DFT results

interface between Ru(0001) and Fe2P-structured Pd2Si(0001) by r2SCAN+rVV10 → interfacial cleavage energy 3.67 J m⁻², Wad (capped at 2γ_metal) 3.67 J m⁻², Young contact angle θY 82 °, vertical distance across the interface 1.90 angstrom
V2O5(001) (P2_1/m)/SrBiO3(011) (P2_1/c) heterointerface by r2SCAN+rVV10 with HSE06 band edges → VBO (V2O5 relative to SrBiO3) -1.87 eV, CBO (V2O5 relative to SrBiO3) -0.13 eV
PbI2(0001) (P6_3mc) [4H polytype]/LaNbO4(22-1) (C2/c) heterointerface by r2SCAN+rVV10 with HSE06 band edges → VBO (PbI2 relative to LaNbO4) 1.34 eV
BaMg2As2(0001) (P-3m1)/Ga4GeO8(20-1) (C2/m) by r2SCAN+rVV10 → work of separation (WoS) 0.59 J m⁻², shortest nearest-neighbor distance across the interface 2.00 angstrom, dipole potential step across the interface -1.15 eV
RhGe/β-Ga2O3(001) by r²SCAN → interfacial energy 1.82 J m⁻²
1L WS2 supported on In(101) by r2SCAN+rVV10 → unrelaxed interfacial cleavage energy 0.402 J m⁻², out-of-plane spacing between the 2D layer and the electrode 3.26 angstrom, work function Φ of the contact 3.918 eV, vacuum level change (sheet-covered minus bare surface) 0.238 eV
Cu2ZnGeTe4(001) (I-4)/MoO3(100) (Pnma) by r2SCAN+rVV10 → work of separation (WoS) 0.31 J m⁻², shortest nearest-neighbor distance across the interface 1.90 angstrom, dipole potential step across the interface -1.09 eV
a-HfO2–crystalline WN interface, with 2 O/nm² at the interface by r²SCAN (remark: a learned potential made the glass; this method failed its lab check) → effective work function 4.349 eV
TiNBr/GaTe heterobilayer by r2SCAN+rVV10 (remark: unreliable, as it has next to no gap) → interface binding energy 10.98 meV/Å^2, d_interlayer 3.71 angstrom, interlayer dipole step 0.201 eV
Ag(111) on HfO2(111) (baddeleyite structure) by r2SCAN+rVV10 → vertical distance across the interface 2.21 angstrom
YScO3/LaAlxSc1−xO3 (x = 0.5) heterostructure, strained to YScO3 (001) by a dielectric-dependent hybrid + spin-orbit coupling (remark: this method failed a lab check: barrier for electrons) → CBO (LaAl0.5Sc0.5O3 relative to YScO3) -0.410 eV
PtSb(10-10) (P6_3/mmc)/AlN(11-20) (P6_3mc) interface by r2SCAN+rVV10 with HSE06 band edges (remark: this method failed a lab check: a barrier's change between two metals on one substrate) → n-type SBH 3.13 eV, p-type SBH 2.52 eV
Nb3Ir on c-BN(001) by r2SCAN with HSE06 band edges (remark: this method failed its lab check) → n-type SBH 3.44 eV, p-type SBH 2.35 eV
interface between Al(001) and paratellurite-structured TeO2(101) by r2SCAN+rVV10 (remark: the interface didn't stay intact) → vertical distance across the interface 0.57 angstrom
interface between Cu(111) and bismite-structured Bi2O3(010) by r2SCAN+rVV10 with HSE06 band edges → n-type SBH 1.28 eV
Ta3Al2C(100) (P4_132)/TiC(100) (Fm-3m) by r2SCAN+rVV10 → work of separation (WoS) 3.77 J m⁻², shortest nearest-neighbor distance across the interface 1.42 angstrom, ΔΦ (Ta3Al2C relative to TiC) -0.28 eV
a-Hf0.9Al0.1O1.95/1L WSe2 interface by r²SCAN (remark: a learned potential made the glass; this method failed its lab check) → gate dielectric density 8.418 g/cm^3, ε_inf (insulator) 3.997
GaSb(110) (F-43m)/ZnTe(110) (F-43m) heterointerface by r2SCAN+rVV10 (remark: this method missed its lab check) → CBO (GaSb relative to ZnTe) -0.62 eV [experimental value: the interface of GaSb with ZnTe: conduction band offset 1.25 eV (ZnTe's edge is the higher, (110) face, crystalline ZnTe on GaSb(110), photoemission)]
Ni(110) (Fm-3m)/CdS(11-20) (P6_3mc) by r2SCAN+rVV10 (remark: this method failed a lab check: work of separation) → work of separation (WoS) 1.96 J m⁻²
substitutional Pb on Ge or Si sites at the Si/Si0.75Ge0.25(001) heterointerface, 0.83·10¹⁴ at./cm² by r²SCAN (remark: the alloy is an ordered stand-in) → interfacial segregation energy relative to bulk Si0.75Ge0.25 -0.02 eV, interfacial segregation energy (Si bulk reference) -0.03 eV, shift in band alignment of silicon with respect to Si0.75Ge0.25 0.00 eV
Al/GaSb(001) by r²SCAN → interfacial energy 0.85 J m⁻²
Y2C(0001) (R-3m)/CaSc2O4(100) (Pnma) by r2SCAN+rVV10 (remark: this method failed a lab check: work of separation) → work of separation (WoS) 0.78 J m⁻²
ZrSe2 on In2Se3-oct by r2SCAN+rVV10 with HSE06 band edges (remark: this method failed a lab check: barrier for holes) → VBO (In2Se3-oct relative to ZrSe2) -0.867 eV
C49-TiSi2 on Si(110), with segregated Hf by r²SCAN → interfacial energy 0.70 J m⁻²